According to DFT-r2SCAN, an O vacancy near the amorphous Al2O3/β-Ga2O3(-201) interface (3.1 Å into the amorphous Al2O3 from interface 1, at a site bonded to 3 Al) (remark: one site in one model; one charge is only metastable; a lower structure may be missing; the same calculation in HSE06 missed its lab check) has a transition level above valence band of β-Ga2O3 (+2/+1) of 4.22 eV and a transition level above valence band of β-Ga2O3 (+2/0) of 3.85 eV.

At the TASK level, an O vacancy near the amorphous SiO2/β-Ga2O3(-201) interface (1.7 Å into the β-Ga2O3 from interface 2, at a site bonded to 3 Ga) (remark: one site in one model; a metastable level in HSE06; includes a wider rearrangement of the stack; the same calculation in HSE06 missed its lab check) shows a transition level above valence band of β-Ga2O3 (+1/0) of 2.56 eV.